Calculations on Sr2PtTeO6 in C2/m, #12 with r2SCAN shifted to the HSE06 gap yield a real part of the refractive index at 589 nm with the electric field 11° off the a axis of 2.04, a nb(589 nm) of 2.09 and a refractive index at 589 nm at 29° to the c axis of 2.14.
Calculations on Sr2Zn2O2SeS in P3m1, #156 with r2SCAN shifted to the HSE06 gap yield an index of refraction at 589 nm for light polarized perpendicular to the c-axis of 2.26 and a refractive index at 589 nm for light polarized along c of 2.08.
Calculations on CaMgBiI in R-3m with r2SCAN+rVV10 shifted to the HSE06 gap yield an index of refraction at 589 nm for light polarized perpendicular to the c-axis of 3.18 and a refractive index at 589 nm for light polarized along c of 2.97.
With r2SCAN+U shifted to the HSE06 gap, we obtain for Sr4CoRe2O12 in R-3m, #166 an index of refraction at 589 nm for light polarized perpendicular to the c-axis of 2.65 and a refractive index at 589 nm for light polarized along c of 2.61.
Calculations on Cs2Cu2GeBr6 in C2/m, #12 with r2SCAN+rVV10 shifted to the HSE06 gap yield a refractive index at 589 nm for light polarized along c of 2.36, a nb(589 nm) of 2.37 and a refractive index along a* (λ = 589 nm) of 2.42.
Calculations on Rb2MgPa2Se6 in C2/m, #12 with r2SCAN+rVV10 shifted to the HSE06 gap yield an index of refraction at 589 nm for light polarized perpendicular to the ab-plane of 2.12, a nb(589 nm) of 2.31 and a RI at 589 nm (along a) of 2.34.
Calculations on Na4MnO4 in P-1, #2 with r2SCAN+U shifted to the HSE06 gap yield a refractive index at 589 nm at 29° to the c axis of 1.76, a principal refractive index at 589 nm (axis close to the bc-plane normal) of 1.82 and a principal refractive index at 589 nm (30° from b) of 1.94.
Calculations on calcium metagermanate wollastonite in P-1, #2 with r2SCAN shifted to the HSE06 gap yield a nb(589 nm) of 1.69, a real part of the refractive index at 589 nm with the electric field 33° off the a axis of 1.70 and a refractive index at 589 nm at 40° to the c axis of 1.74.
Calculations on CaLaCuTe3 in Cmcm, #63 with r2SCAN+rVV10 shifted to the HSE06 gap yield a RI at 589 nm (along a) of 3.35, a nb(589 nm) of 3.55 and a refractive index at 589 nm for light polarized along c of 3.47.
With r2SCAN+U shifted to the HSE06 gap, we obtain for Ba2NiF6 in Cmce a RI at 589 nm (along a) of 1.53, a nb(589 nm) of 1.52 and a refractive index at 589 nm for light polarized along c of 1.52.
With r2SCAN shifted to the HSE06 gap, we obtain for CeWO5 in C2/c, #15 a refractive index at 589 nm for light polarized along c of 2.33, a nb(589 nm) of 2.42 and a refractive index along a* (λ = 589 nm) of 2.72.
With r2SCAN+U shifted to the HSE06 gap, we obtain for TmNi2SbO6 in R3, #146 an index of refraction at 589 nm for light polarized perpendicular to the c-axis of 2.03 and a refractive index at 589 nm for light polarized along c of 2.01.
With r2SCAN+rVV10 shifted to the HSE06 gap, we obtain for Tl2HfBr4F2 in C2/m a refractive index at 589 nm at 45° to the c axis of 1.96, a nb(589 nm) of 2.14 and a real part of the refractive index at 589 nm with the electric field 34° off the a axis of 2.20.
With r2SCAN shifted to the HSE06 gap, we obtain for Hg3SnS2F6 in P-3m1 an index of refraction at 589 nm for light polarized perpendicular to the c-axis of 2.01 and a refractive index at 589 nm for light polarized along c of 1.86.
With r2SCAN shifted to the HSE06 gap, we obtain for Ce3Sb2N2 in C2/m, #12 a principal refractive index at 589 nm (axis close to the bc-plane normal) of 2.58, a nb(589 nm) of 3.82 and a refractive index at 589 nm at 5° to the c axis of 3.60.
Calculations on BaSr2MnBr8 in P2/m, #10 with r2SCAN+U+rVV10 shifted to the HSE06 gap yield a refractive index at 589 nm at 40° to the c axis of 1.80, a real part of the refractive index at 589 nm with the electric field 39° off the a axis of 1.80 and a nb(589 nm) of 1.82.